First-principles data

transition-state theory on r2SCAN+rVV10 (no better than guessing on published processes) predicts that the initial uptake of tricarbonyl(trimethylenemethane)ruthenium after the inhibitor 2,2,6,6-tetramethyl-3,5-heptanedione (enol) (100 Pa; a full layer wherever it stays) on bare Ru(0001) versus methylated amorphous SiO₂ (SiOCH model) with 2.8 Si-CH₃ per nm² and 1.4 OH per nm² (precursor pressure at the surface 10 Pa) (remark: this method missed its lab check on sticking probabilities; first steps on ideal surfaces, not a film's selectivity; one patch of a glass that a learned potential made; the slab may have a lower form; this approach missed its lab check on selectivity; uptake on Ru(0001) is rough; uptake on SiOCH may be too low) has a log10 of the uptake rate ratio of Ru(0001) to SiOCH at 150 °C of -13.4.